At the r²SCAN level, the 197Au Mössbauer spectrum of V4AuSiC2 (P-6m2) shows an Au quadrupole splitting of -2.16 mm/s, a principal EFG component Vzz at the Au site of -20.3 ×10²¹ V/m² and an electric field gradient asymmetry η at the gold nucleus of 0.00.

At the r²SCAN level, the 197Au Mössbauer parameters of ZnAuSr (#187) shows an Au quadrupole splitting of 2.72 mm/s, a principal EFG component Vzz at the Au site of 25.6 ×10²¹ V/m² and an electric field gradient asymmetry η at the gold nucleus of 0.00.

At the r²SCAN level, AlBaF6 (#166) shows a CIELAB a* of 8, a b* value of -11 and a chroma (C*ab) of 14.

According to r²SCAN, Pt2RuSc3 (#164) has a principal EFG component Vzz at the Pt site of 0.54 ×10²¹ V/m² and an electric field gradient asymmetry η at the platinum nucleus of 0.00.

According to HSE06 with spin–orbit coupling, perovskite TaSrO2N has an undoped Seebeck coefficient α at 900 K (scattering rate ∝ DOS) of 65 μV K⁻¹.

According to r²SCAN, UNi2Cs2S4 (#12) has an occupied U 5f band center relative to the Fermi level of -0.92 eV, a per-atom electron population of the occupied S(3p) states of 4.8 and an occupied S 3p band center relative to the Fermi level of -4.00 eV.

According to r²SCAN+rVV10 with HSE06 band edges, a NbO2(100) (I41/a)/PbSe(110) (Fm-3m) stack (remark: this method missed its lab check) has an electron barrier from PbSe into NbO2 of 0.74 eV.

According to r²SCAN+rVV10 shifted to the HSE06 gap, WTe2 (P-6m2) has a direct optical absorption onset E_onset at 10 μm⁻¹ of 2.10 eV and an absorption coefficient at 589 nm from direct transitions of 10 per μm.